hydroxylated monoclinic HfO2(-111), with 2.3 terminal OH and 2.3 bridging OH per nm², S atom (bonded to 2 O, and to O of the surface) of intact adsorbed SO2, coverage 0.76 per nm²
functional: r2SCAN on r2SCAN+rVV10 geometries
initial-state Bader charge of S (no core hole): 2.49 e

orthorhombic Ni2Si (Pnma), S interstitial, S at its preferred site, with 4 Ni and 2 Si in its coordination shell
functional: r²SCAN
q_Bader(S): -1.21 e
Bader atomic volume of sulfur: 13.8 Å3

2H-MoS2, Cl incorporated on the S sublattice paired with Ta incorporated on the Mo sublattice, 2H polytype, experimental lattice constants, charge state 0
functional: r²SCAN
q_Bader(S) for one atom 2.5 Å from the defect center: -0.72 e
mean QTAIM charge q(S) of 2 atoms 2.6 Å from the centre of the defect: -0.71 e
mean QTAIM charge q(Mo) of 2 atoms 2.6 Å from the centre of the defect: 1.21 e
S Bader charge averaged over 2 atoms of the type with the lower signed value among 2 types 3.4 Å from the defect center: -0.70 e
Bader charge of one S atom 3.4 Å from the defect center (higher value of the 2 types at that distance): -0.63 e
mean QTAIM charge q(Mo) of 2 atoms 3.4 Å from the centre of the defect: 1.22 e

cubic WN (Pm-3m), S interstitial, energetically most favorable site, S dislodges N and takes its place, 4 W and 8 N around S, host N moved off regular sites
functional: r²SCAN
q_Bader(S): -1.01 e
Bader atomic volume of sulfur: 15.4 Å3